Ni2FeGeO6 (P1) by r²SCAN+U and HSE06 → max. longitudinal piezo coefficient e 1.30 C/m2, longitudinal d_max 7.3 pC/N, maximum shear piezoelectric charge constant 14.4 pC/N, unsigned hydrostatic piezo coefficient dh 2.0 pC/N, longitudinal piezoelectric g constant maximised over direction 53.1 mV m/N, max. thickness-mode k² 4.1 %
MoCa3N4 (No. 31) by DFT (r2SCAN) → max. longitudinal piezo coefficient e 1.54 C/m2, longitudinal d_max 36.3 pC/N, maximum shear piezoelectric charge constant 39.0 pC/N, unsigned hydrostatic piezo coefficient dh 12.8 pC/N, longitudinal piezoelectric g constant maximised over direction 202 mV m/N, max. thickness-mode k² 19.5 %
o-hafnium dioxide (No. 29) by DFT (r2SCAN) → max. longitudinal piezo coefficient e 1.36 C/m2, longitudinal d_max 2.9 pC/N, maximum shear piezoelectric charge constant 6.5 pC/N, unsigned hydrostatic piezo coefficient dh 6.9 pC/N, longitudinal piezoelectric g constant maximised over direction 15.8 mV m/N, max. thickness-mode k² 2.6 %
Sr2GaAlS5 (Cmc21) by DFT (r2SCAN) → max. longitudinal piezo coefficient e 0.48 C/m2, longitudinal d_max 6.4 pC/N, maximum shear piezoelectric charge constant 8.9 pC/N, unsigned hydrostatic piezo coefficient dh 6.7 pC/N, longitudinal piezoelectric g constant maximised over direction 54.1 mV m/N, max. thickness-mode k² 2.2 %
YSi3N5 (No. 19) by DFT (r2SCAN) → max. longitudinal piezo coefficient e 0.82 C/m2, longitudinal d_max 4.1 pC/N, maximum shear piezoelectric charge constant 11.7 pC/N, unsigned hydrostatic piezo coefficient dh 0.0 pC/N, longitudinal piezoelectric g constant maximised over direction 29.9 mV m/N, max. thickness-mode k² 1.6 %
Ta2FePtSn2 (I-42d) by DFT (r2SCAN) → max. longitudinal piezo coefficient e 1.47 C/m2, longitudinal d_max 9.3 pC/N, maximum shear piezoelectric charge constant 20.2 pC/N, unsigned hydrostatic piezo coefficient dh 0.0 pC/N, longitudinal piezoelectric g constant maximised over direction 31.6 mV m/N, max. thickness-mode k² 2.7 %
Y3Si6N11 (No. 100) by DFT (r2SCAN) → max. longitudinal piezo coefficient e 1.48 C/m2, longitudinal d_max 4.9 pC/N, maximum shear piezoelectric charge constant 8.8 pC/N, unsigned hydrostatic piezo coefficient dh 5.5 pC/N, longitudinal piezoelectric g constant maximised over direction 43.1 mV m/N, max. thickness-mode k² 6.5 %
vanadium dioxide (VO2) (No. 1) by r²SCAN+U and HSE06 → max. longitudinal piezo coefficient e 1.72 C/m2, longitudinal d_max 8.4 pC/N, maximum shear piezoelectric charge constant 13.2 pC/N, unsigned hydrostatic piezo coefficient dh 6.7 pC/N, longitudinal piezoelectric g constant maximised over direction 27.8 mV m/N, max. thickness-mode k² 3.8 %
Sn3CaS4 (No. 6) by r²SCAN+rVV10 and r²SCAN → max. longitudinal piezo coefficient e 0.98 C/m2, longitudinal d_max 32.5 pC/N, maximum shear piezoelectric charge constant 69.5 pC/N, unsigned hydrostatic piezo coefficient dh 5.2 pC/N, longitudinal piezoelectric g constant maximised over direction 108 mV m/N, max. thickness-mode k² 5.3 %
Cr4GaCoS8 (No. 216) by r²SCAN and PBEsol+U → max. longitudinal piezo coefficient e 0.24 C/m2, longitudinal d_max 2.3 pC/N, maximum shear piezoelectric charge constant 4.0 pC/N, unsigned hydrostatic piezo coefficient dh 0.0 pC/N, longitudinal piezoelectric g constant maximised over direction 16.8 mV m/N, max. thickness-mode k² 0.3 %
CdAg2GeTe2Se2 (No. 5) by r²SCAN+rVV10 and r²SCAN → max. longitudinal piezo coefficient e 0.24 C/m2, longitudinal d_max 6.5 pC/N, maximum shear piezoelectric charge constant 12.2 pC/N, longitudinal piezoelectric g constant maximised over direction 54.7 mV m/N, max. thickness-mode k² 0.8 %, maximum squared thickness-shear coupling factor 1.9 %
Be5Pt (No. 216) by DFT (r2SCAN) → max. longitudinal piezo coefficient e 0.20 C/m2, longitudinal d_max 0.6 pC/N, maximum shear piezoelectric charge constant 1.0 pC/N, unsigned hydrostatic piezo coefficient dh 0.0 pC/N, longitudinal piezoelectric g constant maximised over direction 2.1 mV m/N, max. thickness-mode k² 0.0 %
Sr2BaAs4 (No. 43) by r²SCAN+rVV10 and r²SCAN → max. longitudinal piezo coefficient e 0.42 C/m2, longitudinal d_max 6.5 pC/N, maximum shear piezoelectric charge constant 8.0 pC/N, unsigned hydrostatic piezo coefficient dh 4.1 pC/N, longitudinal piezoelectric g constant maximised over direction 53.6 mV m/N, max. thickness-mode k² 2.0 %
NaLaC2O6 (No. 26) by DFT (r2SCAN) → max. longitudinal piezo coefficient e 0.12 C/m2, longitudinal d_max 1.5 pC/N, maximum shear piezoelectric charge constant 3.0 pC/N, unsigned hydrostatic piezo coefficient dh 0.2 pC/N, longitudinal piezoelectric g constant maximised over direction 21.7 mV m/N, max. thickness-mode k² 0.1 %
Ba4SbPO (No. 107) by r²SCAN+rVV10 and r²SCAN → max. longitudinal piezo coefficient e 0.31 C/m2, longitudinal d_max 6.0 pC/N, maximum shear piezoelectric charge constant 6.4 pC/N, unsigned hydrostatic piezo coefficient dh 1.8 pC/N, longitudinal piezoelectric g constant maximised over direction 41.1 mV m/N, max. thickness-mode k² 1.0 %
Al4MnZnSe8 (No. 81) by r²SCAN+rVV10 and HSE06 → max. longitudinal piezo coefficient e 0.14 C/m2, longitudinal d_max 2.0 pC/N, maximum shear piezoelectric charge constant 4.5 pC/N, unsigned hydrostatic piezo coefficient dh 0.0 pC/N, longitudinal piezoelectric g constant maximised over direction 28.5 mV m/N, max. thickness-mode k² 0.3 %